HSE06 ΔSCF on r2SCAN geometries run on InGaZnO4 (amorphous, quench rate = 270 K/ps), O atom (neighbours Ga at 1.78 Å (which has 4 O), Zn at 1.94 Å (4 O), Zn at 2.00 Å (3 O); 2.73 Å from the defect) at an O vacancy holding one H (charge +1; as H on metal; the missing O was bonded to 1 In, 1 Ga and 2 Zn; nearest metals Zn at 1.6 Å, In at 2.2 Å, Zn at 2.6 Å, Ga at 3.1 Å and In at 3.4 Å) (remark: not checked against measurements; a learned potential made the glass; includes a lasting rearrangement of the glass; without the cell's charged background, about 0.2 eV higher per unit of positive charge) finished: O 1s binding energy relative to the average for oxygen in the defect-free film = -0.19 eV
PBEsol on HSE06 geometries run on alpha-quartz O2Si, Al incorporated on the Si sublattice complexed with Al incorporated on the Si sublattice (Al_{Si}–Al_{Si}), charge -1, spin 1/2, about C1 symmetry, nucleus: Al with 4 O at 1.70 to 1.81 Å, part of the defect, 1.81 Å from the atom with the most spin (remark: the isotropic part lacks core polarization) finished: a_iso(²⁷Al) = -24.1 MHz, ²⁷Al anisotropic hyperfine constant b (A∥ = a + 2b) = 0.98 MHz